First-principles data

With RPBE, we obtain for an isolated W adatom on Cu(100) under 3% biaxial tensile strain (remark: the same calculation in r2SCAN+rVV10 missed its lab check on metal adatoms; the adatom is metastable, as it's lower once it enters or rearranges the surface; functionals disagree on its spin) an E_b of the adatom relative to the free atom (negative = bound) of -3.066 eV.

With r²SCAN+rVV10, we obtain for a single Ru adatom on a pseudomorphic Rh monolayer on Ru(0001) (remark: this method missed its lab check on metal adatoms; the added element's arrangement is assumed) an E_b of the adatom relative to the free atom (negative = bound) of -4.559 eV.

With GGA-PBEsol, we obtain for an isolated Cu adatom on Ta(110) with 25% Ti in the top layer (remark: the same calculation in r2SCAN+rVV10 missed its lab check on metal adatoms; the added element's arrangement is assumed) an E_b of the adatom relative to the free atom (negative = bound) of -4.032 eV.

With r²SCAN+rVV10, we obtain for a Ti monomer on W(110) (remark: this method missed its lab check on metal adatoms) an E_b of the adatom relative to the free atom (negative = bound) of -5.210 eV.